Computed values

DFT-r2SCAN run on Al3CaFe2 (P4/mmm), using the CaRu2Al3 cell parameters (remark: without LO-TO splitting) finished: top zone-centre optical mode = 340 1/cm
TASK run on GaN6Sc5 (P2/m) finished: electron band mass = 0.31 mₑ
DFT-PBEsol run on Sc2Te3 (R-3c) finished: formation energy per atom = -1.19 eV per atom
DFT-PBEsol run on AgPtAs (F-43m) finished: volume per atom = 18.8 Å3/atom